## Sr3Sn5O12 (space group Ia-3d, No. 230)
r2SCAN results
magnetization M: 0.00 μ_B/atom